Simulation summary

## Pd$_3$Bi$_2$Te$_2$ (space group P$\bar{3}$m1)
DFT-PBEsol results
electrical resistivity due to phonon scattering at 300 K along the least resistive direction: 15.55 micro-ohm cm
ρ$_{max}$/ρ$_{min}$ over crystal directions: 1.81
Ziman resistivity ρ$_e$-ph at T = 77 K: 3.86 micro-ohm cm
phonon-limited TCR at 300 K: 0.34 % per K
electron mean free time in the Drude model at 300 K: 9.2 fs
unscreened plasma energy ħω_p calculated with the PBEsol functional: 5.39 eV

## LaSbSiO$_6$ (space group P312)
r2SCAN, of the electrons alone, at long wavelengths results
refractive index: 1.893
birefringence: 0.042

## NaInSBr2 (space group C2/c)
r2SCAN+rVV10 results
cell volume per atom: 29.1 Å³/atom

## Hg$_2$Nb$_2$O$_7$ pyrochlore
DFT-r2SCAN results
remark: without LO-TO splitting
highest Γ-point phonon frequency: 872 cm-1